- rhombohedral WNbMo$_3$ [R3m, rhombohedral]: HSE06 volume per atom 16 Å³ per atom
- W5Fe [P4/mmm]: PBEsol lowest ω$_{opt}$(Γ) (< 0 if imaginary) 85.87 cm-1
- tetragonal Ti$_4$S$_5$ [I4/m, tetragonal]: GFN1-xTB (tight binding) lowest ω$_{opt}$(Γ) (< 0 if imaginary) -26.04 cm-1
- hexagonal NbMoPt$_6$ [P$\bar{6}$m2, hexagonal]: PBEsol+DMFT maximum long-time d-shell magnetic moment in the paramagnetic phase 0.222 Bohr magnetons, max. d-shell μ$_{inst}$ 1.802 Bohr magnetons, effective mass enhancement 1.098
- rhombohedral Te$_2$Se [R3m, rhombohedral], at 1 gigapascals: PET-MAD-S 1.6+D3(BJ) (machine-learned potential) (remark: without LO-TO splitting) highest phonon wavenumber at q = 0 (without LO–TO splitting) 223 cm-1
- orthorhombic AlBNP [Pmc2$_1$, orthorhombic]: PBEsol lowest ω$_{opt}$(Γ) (< 0 if imaginary) 159.0 cm-1, orientation-averaged phonon thermal conductivity at 300 K 60.93 W m⁻¹ K⁻¹, average κ$_L$ at 300 K (isotopically pure) 61.61 W m⁻¹ K⁻¹
- trigonal Zn$_2$SCl$_2$ [P$\bar{3}$m1, trigonal]: PBEsol+D3 calculated bandgap 1.4 eV
- TaNi2Ga [P4/mmm], on the lattice of VNi2Ga: PBEsol electrical resistivity at 300 K 10 micro-ohm cm
- Cu2Sc2STe3 [C2], +1% biaxial strain in the (100) plane: PBEsol energy relative to the unstrained structure 1.302 meV/atom, mean in-plane stress σ$_∥$ (positive = tensile) 0.924 GPa
- Mg2ZnCdS4 [I-4]: SCAN+rVV10 heat of formation -1.3 eV/atom
- monoclinic Zr$_2$NbC$_2$ [C2/c, monoclinic], same cell size and shape as Ta$_2$NbC$_2$: HISS calculated bandgap 0.0 eV
- tetragonal Cu$_2$AlBSe$_4$ [I$\bar{4}$, tetragonal]: AM05 heat of formation -0.3 eV/atom
- tetragonal ordered ZnS$_{0.25}$Se$_{0.25}$Te$_{0.5}$ [P$\bar{4}$2m, tetragonal]: r²SCAN calculated density 5.276 g/cm^3, nearest-neighbor distance averaged over all atoms 2.460 Å, lattice parameter along the a axis 5.836 Å, length of lattice vector c 5.802 Å, average Zn-site bond length (4 nearest neighbors) 2.525 Å
- orthorhombic Ti$_3$VC$_2$N$_2$ [Cmmm, orthorhombic]: GFN1-xTB (tight binding) lowest ω$_{opt}$(Γ) (< 0 if imaginary) 151.9 cm-1
- tetragonal ordered MgS$_{0.25}$Se$_{0.5}$Te$_{0.25}$ [P$\bar{4}$m2, tetragonal]: PBEsol C33 51.54 GPa, C44 20.14 GPa, ν$_{VRH}$ 0.362, longitudinal sound speed in the polycrystalline material 4.503 km/s, polycrystalline transverse sound velocity 2.095 km/s, Debye temperature from elastic constants 234.8 K
- hexagonal CaHgO$_2$ [P6$_3$/mmc, hexagonal]: PBEsol heat of formation -1.8 eV/atom